Within DFT-PBE, a tetragonal Si3C2Ge(100) slab [I-4m2, No. 119] (d_slab = 4.9 Å) is found to have a density of states within about 0.2 eV of the Fermi level of 0.314 states/eV per atom.
Within DFT-PBE, a tetragonal copper monoxide(101) slab [P42/mmc, No. 131] (d_slab = 10.2 Å) is found to have a density of states within about 0.2 eV of the Fermi level of 0.621 states/eV per atom.